According to GGA-PBEsol, BiIn3Sb4O12 in P1, #1 has a ⟨ε∞⟩ of 4.685 and a polarization-averaged long-wavelength refractive index of 2.165.